{"formula": "bare SnO2(110) in the rutile structure", "case": "ordered monolayer of the amine C12H27N (R-NH2 → RNH2*, R = dodecyl), 3.11 molecules per nm², 2 per cell", "xc": "r2SCAN+rVV10 on rev-vdW-DF2 geometries", "remark": "this kind of calculation missed its lab check; sensitive to the slab's thickness; such changes were mostly too negative", "surface-dipole contribution to the work function change on coating (vacuum-level step, no band bending) [eV]": -2.51}
{"formula": "amorphous oxide with a metal composition of In:Ga:Zn = 2:1:1", "case": "hydroxyl's O at interstitial H (charge +1)", "xc": "LAK on r2SCAN geometries", "remark": "such values missed their lab check; a learned potential made the glass; some sites aren't minima in HSE06; some sites include a lasting rearrangement of the glass", "mean magnitude of the ¹⁷O quadrupolar coupling constant C_Q over 33 sites [MHz]": 5.51, "min abs(C_Q) of ¹⁷O over 33 sites [MHz]": 3.23, "unsigned ¹⁷O QCC (C_Q), max. over 33 sites [MHz]": 7.32, "1σ spread in the magnitude of C_Q(¹⁷O) across 33 sites [MHz]": 1.03, "mean magnitude of the ¹⁷O quadrupolar coupling constant C_Q over the 7 sites coordinated by 2 In and 1 Zn [MHz]": 5.36, "mean magnitude of the nuclear quadrupole coupling constant C_Q of ¹⁷O over the 8 sites bonded to 3 In [MHz]": 5.95}
{"formula": "first transition state in the aqueous cleavage of the Zr-N bond of Zr(OH)3-NHZr(OH)3 (a cluster model of the oxidised surface of a nitride of Zr) by HF2⁻", "case": "3 further explicit waters, etchant at 1 mol/L, a path on which the metal first binds the new group; at this point: Zr-F forms", "xc": "B3LYP-D4/C-PCM", "Zr–N_LG distance (LG: leaving group) [Å]": 2.231, "d(Zr–F) of the forming bond [Å]": 3.011, "angle between the incoming and leaving groups at the reaction center [degrees]": 82}
{"formula": "N on Si's site with added H near the interface of Si4O5N2 on Si(001)", "case": "2.1 Å into the Si from interface 1", "xc": "DFT-HSE06", "remark": "one site in one model; shallow levels aren't counted; the passivant doesn't stay bonded at the defect; includes a wider rearrangement of the stack", "single stable charge state over the full range of E_F in the Si gap [e]": 0.00}
{"formula": "added Ni atom in a-SiCN:H (H content 21 at.%)", "case": "charge -1, mean over cells' lowest sites", "xc": "DFT-r2SCAN", "remark": "this method missed its lab check; the glass is a bond-switching model; the guest binds to a flaw of the glass in some cells", "shortest Ni–X distance (X = any atom) [Å]": 1.90}
{"formula": "reaction Ni(acac)2(g) + 2 SiH4(g) → NiSi2(s) + 2 CH2CCHCCH(g) + 3 H2(g) + 4 H2O(g)", "case": "acac: acetylacetonate", "xc": "optB88-vdW//rev-vdW-DF2", "remark": "this method missed its lab check, putting depositions too far uphill", "electronic energy change of the reaction, ΔE [eV]": 6.57, "thermodynamic driving force as ΔG of reaction at 200 °C, each gas at 1 bar [eV]": 1.75, "thermodynamic driving force as ΔG of reaction at 300 °C, each gas at 1 bar [eV]": 0.83, "thermodynamic driving force as ΔG of reaction at 400 °C, each gas at 1 bar [eV]": -0.11}
{"formula": "hexagonal NTa", "sg": "P-62m", "case": "vanadium at an interstitial site", "xc": "optB86b-vdW on r2SCAN geometries", "remark": "not checked against measurements; may not be converged with the cell's size", "solution energy of V relative to bulk V [eV]": 7.43}
{"formula": "cubic La2O3", "sg": "Ia-3", "case": "point defect Pd_La, on the 8a site with 6 O neighbours at a mean 2.45 Å", "xc": "DD-RSH-CAM", "remark": "less sure for a partly filled d or f shell; r2SCAN misplaces the host's 4f levels; the host's gap may be too wide", "(+/-) CTL above the VBM [eV]": 2.41, "(+/-) CTL below the CBM [eV]": 3.81, "(-/2-) CTL above the VBM [eV]": 3.55, "(-/2-) CTL below the CBM [eV]": 2.66, "(2-/3-) CTL above the VBM [eV]": 4.31, "(2-/3-) CTL below the CBM [eV]": 1.91}
{"formula": "Zn-Sn co-doped wurtzite GaN with 12.5% Zn and 12.5% Sn on the cation sites", "case": "stress-free, one quasi-random Ga36Zn6Sn6N48 cell, uniform polarization reversal through the layered hexagonal structure", "xc": "r2SCAN+rVV10", "remark": "not checked against measurements", "barrier height for polarization switching [meV per formula unit]": 399.8, "total energy change on polarization reversal with the dopant configuration frozen [meV per formula unit]": -2.5, "spontaneous polarisation along c, taken as half the switched charge [μC/cm2]": 129.4}
{"formula": "[CeF3(H2O)4] species in an aqueous medium", "case": "distorted pentagonal bipyramidal, doublet", "xc": "B3LYP-D4/C-PCM with no outer waters", "bond length r(O-H) at the H bearing the most positive charge [Å]": 0.970, "ZPVE [kJ mol⁻¹]": 254.0, "coordination number of the Ce center": 7}
{"formula": "SnF4(001)", "case": "reaction Sn* + F* + H2O(g) → Sn(OH)* + HF(g) at a top Sn atom (originally bonded to 6 F), 1.65 nm² cell", "xc": "HSE06-D3(BJ)//r2SCAN+rVV10", "remark": "not checked against measurements", "energy change on ligand uptake [eV]": -0.09}
{"formula": "amorphous In-Zn oxide (In:Zn = 1:2)", "case": "12 non-hydroxyl O atoms (those within 4 Å of the defect) at interstitial H (charge -1; as a hydroxyl; nearest metals Zn at 2.5 Å, Zn at 2.5 Å, In at 2.7 Å, In at 2.9 Å and Zn at 3.0 Å)", "xc": "DFT-r2SCAN", "remark": "not checked against measurements; a learned potential made the glass; it may ionize in a larger cell; metals trap two of the electrons, and in HSE06 such forms are almost never as stable as charge +1; includes a lasting rearrangement of the glass; without the cell's charged background, about 0.2 eV higher per unit of positive charge", "average O 1s XPS binding-energy shift (initial-state approximation, referenced to the same atoms without the defect) [eV]": -0.17}
{"formula": "a single Mn adatom on Ag(100)", "xc": "DFT-PBEsol", "remark": "the same calculation in r2SCAN+rVV10 missed its lab check on metal adatoms", "adsorption energy relative to the free atom (negative = bound) [eV]": -2.559}
{"formula": "Pd/1T-SnS2 monolayer (single adatom)", "xc": "DFT-PBEsol", "remark": "the same calculation in r2SCAN+rVV10 missed its lab check on barriers", "ΔE_hop, easy direction [eV]": 0.927}
{"formula": "AlN", "case": "Hf_Al–Zn_Al pair, charge +1, spin 1/2, about Cs symmetry, nucleus: Zn with 4 N at 1.96 to 2.19 Å, part of the defect, 2.19 Å from the atom with the most spin", "xc": "DD-PBE0 on HSE06 geometries", "C_Q(⁶⁷Zn) [MHz]": 49.1, "spin-up minus spin-down electron count in the atom's Voronoi cell [electrons]": 0.051}
{"formula": "In-Zn-O in the amorphous phase (In:Zn at. ratio 2:1)", "case": "O atom (bonded to 2 In and 2 Zn; 3.91 Å from the defect) at an O vacancy (charge 0; the missing O was bonded to 3 In; nearest metals In at 1.9 Å, In at 2.0 Å, In at 2.5 Å, Zn at 3.0 Å and Zn at 3.1 Å)", "xc": "HSE06 on r2SCAN geometries", "remark": "such values missed their lab check; a learned potential made the glass; the sign means little, as η is near 1", "¹⁷O quadrupole coupling constant (C_Q) [MHz]": 2.00}